Computed values

4H-silicon carbide, V_{C}–V_{C} complex, 4H polytype, charge +1, spin 1/2, on the hexagonal site of C and the quasi-cubic site of C, about Cs symmetry, nucleus: C with 4 Si at 1.87 to 1.90 Å, 1.88 Å from the atom with the most spin, mean of 2 alike by r2SCAN on HSE06 geometries (remark: in a test radical the isotropic part was over 25% off the all-electron value) → ¹³C isotropic hyperfine parameter a_iso 7.41 MHz, ¹³C anisotropic hyperfine parameter b (A∥ = a + 2b) 1.91 MHz